Computed values

HSE run on ZrZn5 in Cmmm, no. 65 finished: B_0 = 90 GPa
GGA-PBEsol run on InGa3Sb4 in Pm, no. 6 finished: B_0 = 48 GPa
GGA-PBEsol run on Pb2CaBiBr2Cl in P4/mmm finished: B_0 = 33 GPa
PET-MAD-S 1.6+D3(BJ) (machine-learned potential) run on Ba3RaF8 in Pm-3m, no. 221 finished: B_0 = 61 GPa
PET-OMAD-S (machine-learned potential) run on VZn2Al in P4/mmm finished: B_0 = 130 GPa
GGA-PBEsol run on BaO3 in Aea2, no. 41 finished: B_0 = 54 GPa
MACE-MPA-0+D3(BJ) (machine-learned potential) run on BiSbTe3 in P2/m, no. 10 finished: B_0 = 38 GPa
MACE-MPA-0 (machine-learned potential) run on IrRhPt4Al4 in C2/m, no. 12 finished: B_0 = 177 GPa